DFT results

compound	space group	case	theory	remark	isotropic ²⁷Al hyperfine coupling a [MHz]	axial ²⁷Al hyperfine coupling b (A∥ = a + 2b) [MHz]
corundum (Al2O3)	-	As_{Al}, charge -3, spin 1/2, about C1 symmetry, nucleus: Al with 6 O at 1.85 to 2.02 Å, 2.67 Å from the atom with the most spin	DD-PBE0 on HSE06 geometries	this charge is never the stable one; the isotropic part lacks core polarization	14.6	4.94
wurtzite AlN	P63mc	C on Al's site, charge 0, spin 1/2, about Cs symmetry, nucleus: Al with 4 N at 1.87 to 1.94 Å, 2.62 Å from the atom with the most spin, mean of 2 alike	r²SCAN on HSE06 geometries	the isotropic part lacks core polarization	40.4	2.32